Computed values

layered hexagonal (held flat) Zn0.67Mg0.33O with Sr on 16.7% of the cation sites, stress-free, one quasi-random Zn24Mg16Sr8O48 cell / HSE06 on r2SCAN+rVV10 geometries (remark: not checked against measurements) / ΔE$_{VBM}$ with respect to the wurtzite phase (aligned at anion sites) 0.27 eV / ΔCBM vs. wurtzite, anion alignment 0.09 eV
layered hexagonal polymorph of AlN (kept unbuckled) containing 2.08% silicon in its cation sublattice and 2.08% carbon in its anion sublattice, 0 GPa, Al$_{47}$SiCN$_{47}$ quasirandom supercell, single configuration / HSE06 on r2SCAN+rVV10 geometries (remark: not checked against measurements) / ΔE$_{VBM}$ with respect to the wurtzite phase (aligned at anion sites) 0.82 eV / ΔCBM vs. wurtzite, anion alignment 0.31 eV
rs-AlN with 6.25 cation% Mg and 2.08 cation% W, 0 GPa, Al$_{44}$Mg$_{3}$WN$_{48}$ quasirandom supercell, single configuration / HSE06 on r2SCAN+rVV10 geometries (remark: not checked against measurements) / ΔE$_{VBM}$ with respect to the wurtzite phase (aligned at anion sites) 0.61 eV / ΔCBM vs. wurtzite, anion alignment -0.02 eV
cadmium-doped zinc blende ZnS, 16.7 at.% on the cation sublattice, 0 GPa, Zn$_{40}$Cd$_{8}$S$_{48}$ quasirandom supercell, single configuration / HSE06 on r2SCAN+rVV10 geometries (remark: not checked against measurements) / ΔE$_{VBM}$ with respect to the wurtzite phase (aligned at anion sites) -0.02 eV / ΔCBM vs. wurtzite, anion alignment -0.08 eV
sphalerite-structure GaN:(Li,Nb) with 4.17 at.% Li and 4.17 at.% Nb relative to all cations, 0 GPa, Ga$_{44}$Li$_{2}$Nb$_{2}$N$_{48}$ quasirandom supercell, single configuration / HSE06 on r2SCAN+rVV10 geometries (remark: not checked against measurements) / ΔE$_{VBM}$ with respect to the wurtzite phase (aligned at anion sites) 1.05 eV / ΔCBM vs. wurtzite, anion alignment -0.27 eV
GaN in the flat-layer P6_3/mmc-type hexagonal structure (planarity imposed), with Ca on 33.3% and Nb on 16.7% of cation sites, 0 GPa, Ga$_{24}$Ca$_{16}$Nb$_{8}$N$_{48}$ quasirandom supercell, single configuration / HSE06 on r2SCAN+rVV10 geometries (remark: not checked against measurements) / ΔE$_{VBM}$ with respect to the wurtzite phase (aligned at anion sites) -0.37 eV / ΔCBM vs. wurtzite, anion alignment -0.35 eV